optB88-vdW on rev-vdW-DF2 geometries run on clean (100) facet of TiN, ordered monolayer of the alcohol C12H26O (R-OH → RO* + ½ H2, R = dodecyl), areal density 4.48 nm⁻², 2-molecule supercell (remark: this kind of calculation missed its lab check; such changes were mostly too negative; noisy by about 0.05 eV) finished: work function change upon coating = 0.14 eV
r²SCAN+rVV10 on rev-vdW-DF2 geometries run on bare Ag(111), ordered monolayer of the phosphonic acid C2H7O3P (R-PO(OH)2 → RPO3H* + ½ H2, R = ethyl), 4.63 molecules per nm², 1 per cell (remark: this kind of calculation missed its lab check; such changes were mostly too negative) finished: work function change upon coating = -0.78 eV
BEEF-vdW on rev-vdW-DF2 geometries run on clean (100) facet of MgO, ordered monolayer of the amine C8H19N (R-NH2 → RNH2*, R = octyl), areal density 4.55 nm⁻², 2-molecule supercell (remark: this kind of calculation missed its lab check; such changes were mostly too negative) finished: ΔΦ (vacuum level shift, no band bending) = -1.52 eV
r²SCAN+rVV10 on rev-vdW-DF2 geometries run on clean iridium (111) surface, ordered monolayer of the phosphonic acid C6H7O3P (R-PO(OH)2 → RPO3* + H2, R = phenyl), areal density 3.93 nm⁻², 2-molecule supercell (remark: this kind of calculation missed its lab check; such changes were mostly too negative) finished: work function change upon coating = -1.80 eV
r²SCAN+rVV10 on rev-vdW-DF2 geometries run on clean copper (100) surface, ordered monolayer of the carboxylic acid C7H5F9O2 (R-COOH → RCOO* + ½ H2, R = 1H,1H,2H,2H-perfluorohexyl), areal density 2.63 nm⁻², 1-molecule supercell (remark: this kind of calculation missed its lab check; such changes were mostly too negative) finished: work function change upon coating = 0.04 eV
optB88-vdW on rev-vdW-DF2 geometries run on bare α-Al2O3(1-102), ordered monolayer of the alcohol C18H38O (R-OH → RO* + H*, R = octadecyl, H* on a surface anion), 4.11 molecules per nm², 1 per cell (remark: this kind of calculation missed its lab check; such changes were mostly too negative) finished: ΔΦ (vacuum level shift, no band bending) = -0.51 eV
r²SCAN+rVV10 on rev-vdW-DF2 geometries run on bare rutile SnO2(110), ordered monolayer of the thiol C11H22S (R-SH → RS* + H*, R = undec-10-enyl, H* on a surface anion), areal density 3.11 nm⁻², 2-molecule supercell (remark: this kind of calculation missed its lab check; sensitive to the slab's thickness; such changes were mostly too negative) finished: ΔΦ (vacuum level shift, no band bending) = -1.20 eV
r²SCAN+rVV10 on rev-vdW-DF2 geometries run on clean (110) facet of RuO2, ordered monolayer of the carboxylic acid C19H38O2 (R-COOH → RCOO* + H*, R = octadecyl, H* on a surface anion), areal density 3.4 nm⁻², 2-molecule supercell (remark: this kind of calculation missed its lab check; r2SCAN+rVV10's magnetism here may be an artefact; such changes were mostly too negative; without spin, though the layer may be magnetic) finished: work function change upon coating = -0.77 eV